| Formula | Symmetry | Case | lab value | Functional | Result |
|---|---|---|---|---|---|
| MgMn2PbO6 | R3 | - | - | hybrid DFT (HSE06) | calculated energy band gap 0.00 eV |
| Ir2PtNi | Pmm2 | - | - | MACE-MPA-0 (machine-learned potential) | shear modulus (VRH average) 122.9 GPa; E_VRH 324.3 GPa; energy per atom referenced to the I-4m2 structure -23.41 meV atom⁻¹; Poisson's ratio (Voigt–Reuss–Hill average) 0.320; aggregate compressional wave velocity V_P 4.950 km s⁻¹; transverse acoustic velocity v_T in polycrystalline form 2.548 km s⁻¹ |
| Rh4NiAuZn6 | I4/mmm | - | - | DFT (r2SCAN) | volume per atom 13.5 Å^3/atom |
| TlIF6 | R-3m | lattice parameters set to CsIF6 values | - | DFT (r2SCAN) | median optical transition energy 8.262 eV |
| Ga4Al3P3Sb4 | R3m | +1.6% equibiaxial strain in (0001), other strain components zero | - | DFT (r2SCAN) | ΔE vs. the undeformed cell 5.899 meV atom⁻¹; avg. in-plane stress (+ = tension) 2.336 GPa |
| Na2BaSrB2O6 | Cm | +2% equibiaxial strain in (100), other strain components zero | - | DFT (r2SCAN) | conduction-band effective mass 0.52 mₑ |
| Al2TiO5 | Pnnm | - | Al2TiO5 (orthorhombic, Cmcm): density 3.67 g/cm³ (298 K) | hybrid DFT (HSE06) | a-axis lattice constant 7.834 Å; b 8.201 Å; lattice parameter c 5.812 Å; density ρ 3.235 g/cm3; mean nearest-neighbor separation 1.822 Å; shortest Ti–neighbor distance in the first coordination shell 1.770 Å |
| VRuFe2 | P4/mmm | - | - | DFT (LDA) | N(E) within ~0.2 eV of E_F 1.219 states/eV per atom; ⟨v_F⟩ 3.559 10⁵ m/s; spin polarization near E_F -22.38 %; largest on-site spin moment 0.835 Bohr magnetons |
| Fe2Si8As3P5 | P1 | P1 site ordering, fraction of unlike pairs = 47% | - | DFT (r2SCAN) | volume per atom 16.6 Å^3/atom |
| USn | R-3m | +0.8% axial strain in the [0001] direction | - | DFT (PBEsol) | a-axis lattice constant 3.077 Å; lattice parameter c 16.67 Å; density ρ 12.99 g/cm3; mean nearest-neighbor separation 3.077 Å; shortest Sn–neighbor distance in the first coordination shell 3.077 Å; distance from Sn to its farthest first-shell neighbor 3.298 Å |
| MoS2 | P-6m2 | pressure: 2 GPa | - | DSH | calculated smallest direct gap 2.148 eV; median optical transition energy 4.666 eV |
| HfMoSi2C4 | P3m1 | - | - | DFT (r2SCAN) | volume per atom 12.4 Å^3/atom |